Calculated properties

We ran r2SCAN+rVV10 on tetragonal Ga4 Ge1 Sb2 Se1 (space group I-42m, #121) (for T = 300 K) and found that its cubic anharmonic force as a percentage of the harmonic force at classical thermal displacements is 18, its percentage share of four-phonon interactions in the scattering of heat-conducting phonons is 11 and its tunnelling contribution as a percentage of thermal conductivity is 1. When electrons in cubic As7 Bi1 Ga8 (space group F-43m, #216) is calculated with r2SCAN with spin–orbit coupling (remark: The undoped crystal's own electrons and holes change the coefficient by 10 μV/K or more up to 10¹⁸ per cm³ at 300 K, up to 10¹⁸ at 600 K and up to 10¹⁹ at 900 K, and the second set's often at heavier doping and lower temperature too. Those values hang on the gap, and on giving electrons and holes the same relaxation time. r2SCAN can close a real gap), the thermoelectric power (TEP) at 900 K with doping of 1e+18 per cubic centimetre is -69 μV K⁻¹ and the thermoelectric power (TEP) at 900 K with doping of 1e+19 per cubic centimetre is -114 μV K⁻¹. When electrons in double perovskite Ba2DySbO6 is calculated with r2SCAN with spin–orbit coupling, the thermoelectric power (TEP) at 300 K with doping of 1e+18 per cubic centimetre is -376 μV K⁻¹, the thermoelectric power (TEP) at 300 K with doping of 1e+19 per cubic centimetre is -188 μV K⁻¹, the thermoelectric power (TEP) at 300 K with doping of 1e+20 per cubic centimetre is -62 μV K⁻¹ and the thermoelectric power (TEP) at 300 K with doping of 1e+21 per cubic centimetre is -37 μV K⁻¹. When trigonal O6 Sr1 Te1 Ti1 (space group P-31c, #163) (for T = 600 K) is calculated with r2SCAN meta-GGA, the median free path of the heat carriers is 12 nm, the median group velocity vg of the heat carriers is 2.9 km s⁻¹ and the κ-weighted median phonon relaxation time is 4.1 ps. We ran r2SCAN+rVV10 and r2SCAN on rhombohedral Ag2 F6 Pt1 (space group R-3, #148) and found that its centre of the most intense infrared absorption band is 566 cm⁻¹, its absolute infrared intensity of the most intense band is 676 km/mol, its total IR intensity is 1253 km/mol and its highest polar LO phonon frequency is 604 cm⁻¹. When orthorhombic Ba4 In6 O13 (space group Iba2, #45) (for T = 300 K) is calculated with r2SCAN meta-GGA, the frequency at 50% cumulative lattice thermal conductivity for 100 nm grains is 47 cm⁻¹ and the frequency at 90% cumulative lattice thermal conductivity for 100 nm grains is 427 cm⁻¹. We ran HSE06 hybrid DFT on TaO2F (space group Cc) and found that its optical dielectric constant is 3.67, its index of refraction (n) is 1.92, its optical anisotropy Δn is 0.316, its R (below Eg) is 0.099 and its electronic contribution to the polarizability is 6.64 Å³ per formula unit. We ran r2SCAN and r2SCAN+rVV10 on trigonal Al1 Ge1 Te3 (space group P-31m, #162) and found that its εs is 14.